First-principles data

amorphous SiO2 film surface with an areal OH density of 4.1/nm², (tert-butylimido)tris(dimethylamido)tantalum adsorbed, simulation cell cross-section 1.45 nm²
functional: transition-state theory on rev-vdW-DF2//r2SCAN+rVV10
remark: not checked against measurements; one patch of a glass that a learned potential made; the slab has a lower form
kB T² d ln k_des/dT for molecular desorption at 250 °C: 1.24 eV
log10(k_des/s⁻¹) for molecular desorption at 150 °C: 5.4
log10(k_des/s⁻¹) for molecular desorption at 250 °C: 8.3
log10(k_des/s⁻¹) for molecular desorption at 350 °C: 10.2
log10(k_des/s⁻¹) for molecular desorption at 450 °C: 11.5

bare ruthenium(0001), TiCl4 adsorbed on a full inhibitor layer of acetylacetone (enol) (bound by Hacac → C5H7O2* + ½ H2; 2.5 per nm²), simulation cell cross-section 1.57 nm²
functional: transition-state theory on optB88-vdW//r2SCAN+rVV10
remark: not checked against measurements; with estimated vibrations
kB T² d ln k_des/dT for molecular desorption at 250 °C: 0.74 eV
log10(k_des/s⁻¹) for molecular desorption at 150 °C: 7.4
log10(k_des/s⁻¹) for molecular desorption at 250 °C: 9.1
log10(k_des/s⁻¹) for molecular desorption at 350 °C: 10.2

amorphous HfO2 with 6.7 OH per nm², MoCl5 adsorbed on a full inhibitor layer of butylphosphonic acid (bound by BuPO3H2 + OH* → PC4H10O3* + H2O; 3.3 per nm²), less one molecule per cell,, 1.19 nm² cell
functional: transition-state theory on HSE06-D3(BJ)//r2SCAN+rVV10
remark: not checked against measurements; one patch of a glass that a learned potential made; with estimated vibrations
kB T² d ln k_des/dT for molecular desorption at 400 °C: 1.47 eV
log10(k_des/s⁻¹) for molecular desorption at 250 °C: 4.9
log10(k_des/s⁻¹) for molecular desorption at 400 °C: 8.1
log10(k_des/s⁻¹) for molecular desorption at 550 °C: 10.1

amorphous TiO2 film surface with an areal OH density of 4.1/nm², MoO2Cl2 adsorbed on a full inhibitor layer of (dimethylamino)trimethylsilane (bound by SiMe3(NMe2) + H* → SiC3H9* + C2H7N; 3.4 per nm²), less one molecule per cell,, simulation cell cross-section 1.46 nm²
functional: transition-state theory on r2SCAN+rVV10
remark: not checked against measurements; one patch of a glass that a learned potential made; with estimated vibrations
kB T² d ln k_des/dT for molecular desorption at 400 °C: 0.84 eV
log10 A (s⁻¹), molecular desorption, 400 °C: 18.6
log10(k_des/s⁻¹) for molecular desorption at 250 °C: 10.6
log10(k_des/s⁻¹) for molecular desorption at 400 °C: 12.4

a-Si3N4 slab terminated by NH2 (4.3 nm⁻²) and NH (4.3 nm⁻²), bis(tert-butylimido)bis(dimethylamido)molybdenum adsorbed on a full inhibitor layer of acetic acid (bound by AcOH + NH2* → C2H3O2* + NH3; 4.3 per nm²), simulation cell cross-section 1.16 nm²
functional: transition-state theory on r2SCAN+rVV10
remark: not checked against measurements; crowded by its periodic images; one patch of a glass that a learned potential made; the slab has a lower form; with estimated vibrations
kB T² d ln k_des/dT for molecular desorption at 250 °C: 0.84 eV
log10 A (s⁻¹), molecular desorption, 250 °C: 19.7
log10(k_des/s⁻¹) for molecular desorption at 150 °C: 9.7
log10(k_des/s⁻¹) for molecular desorption at 250 °C: 11.7
log10(k_des/s⁻¹) for molecular desorption at 350 °C: 12.9

bare TiN(100) surface, (1-ethyl-1,4-cyclohexadiene)(ethylbenzene)ruthenium adsorbed on a full inhibitor layer of bis(dimethylamino)dimethylsilane (bound by SiMe2(NMe2)2 → SiC4H12N* + C2H6N*; 1.1 per nm²), less one molecule per cell,, simulation cell cross-section 1.78 nm²
functional: transition-state theory on optB88-vdW//r2SCAN+rVV10
remark: not checked against measurements; with estimated vibrations
kB T² d ln k_des/dT for molecular desorption at 250 °C: 1.31 eV
log10(k_des/s⁻¹) for molecular desorption at 150 °C: 2.6
log10(k_des/s⁻¹) for molecular desorption at 250 °C: 5.6
log10(k_des/s⁻¹) for molecular desorption at 350 °C: 7.6

wurtzite CoO(0001) with 5.7 bridging OH per nm² (a model of cobalt's native oxide), MoOF4 adsorbed, 1.40 nm² cell
functional: transition-state theory on r2SCAN+rVV10
remark: not checked against measurements; includes a rearrangement of the surface
kB T² d ln k_des/dT for molecular desorption at 250 °C: 2.76 eV
log10 A (s⁻¹), molecular desorption, 250 °C: 17.6
log10(k_des/s⁻¹) for molecular desorption at 150 °C: -15.4
log10(k_des/s⁻¹) for molecular desorption at 250 °C: -9.0
log10(k_des/s⁻¹) for molecular desorption at 350 °C: -4.8
log10(k_des/s⁻¹) for molecular desorption at 450 °C: -1.7

bare tungsten(110), MoCl5 adsorbed on a full inhibitor layer of 1,3-dimethylimidazol-2-ylidene (bound by IMe → C5H7N2* + ½ H2; 3.4 per nm²), simulation cell cross-section 1.48 nm²
functional: transition-state theory on rev-vdW-DF2//r2SCAN+rVV10
remark: not checked against measurements; with estimated vibrations
kB T² d ln k_des/dT for molecular desorption at 400 °C: 2.46 eV
log10(k_des/s⁻¹) for molecular desorption at 250 °C: -5.1
log10(k_des/s⁻¹) for molecular desorption at 400 °C: 0.2
log10(k_des/s⁻¹) for molecular desorption at 550 °C: 3.6